DFT results

| Crystal | Symmetry | Case | Theory | Remark | Estimated mean separation of thermally excited kinks (25 °C, independent-kink approximation) [nm] |
|---|---|---|---|---|---|
| cubic platinum | #225 | kink in a densely packed, square-faceted step of type A on the (111) facet, unreconstructed, from the vicinal (15 13 23) surface with kinks 12.5 Å apart and terraces 9.1 Å wide | r2SCAN+rVV10 on rescaled PBEsol geometries | this method missed its lab check; run without spin, though a magnetic state lies lower | 130 |